Simulation summary

## atomic I on the mixed Al/Sc-terminated Al₃Sc(111) surface
detailed balance with unit sticking on rev-vdW-DF2 results
remark: this method missed its lab check on binding energies
lg(k_des/s⁻¹) at T = 200 °C: -18.3
lg(k_des/s⁻¹) at T = 300 °C: -12.7
lg(k_des/s⁻¹) at T = 400 °C: -8.8